Simulation summary

SnB2VO6 (space group R-3, #148), -2.4% uniaxial strain along [0001], other dimensions held
functional: r2SCAN meta-GGA
total magnetic moment per atom: 0.10 Bohr magnetons per atom

PdNiFe2 (space group P4/mmm, #123)
functional: DFT-LDA
total magnetic moment per atom: 1.59 Bohr magnetons per atom

FePb4 (space group P4/mcc)
functional: r2SCAN meta-GGA
total magnetic moment per atom: 0.50 Bohr magnetons per atom

Fe13Ge3 (space group Pm-3m), +1.5% biaxial strain in the (001) plane
functional: DFT (PBEsol)
total magnetic moment per atom: 1.58 Bohr magnetons per atom

Co2PdRu2Mn (space group P4mm, #99), on the lattice of MnFe2PdCo2
functional: HSE06 hybrid DFT
total magnetic moment per atom: 2.01 Bohr magnetons per atom

CoAg4 (space group Ibam, #72), -0.75% uniaxial strain along [100]
functional: DFT (PBEsol)
total magnetic moment per atom: 0.32 Bohr magnetons per atom

FeWTa2 (space group P4/mmm, #123), spins alternating (110) planes
functional: r²SCAN-L
total magnetic moment per atom: 0.00 Bohr magnetons per atom

Ni3Fe8Co (space group P2/m, #10)
functional: DFT (PBEsol)
total magnetic moment per atom: 2.05 Bohr magnetons per atom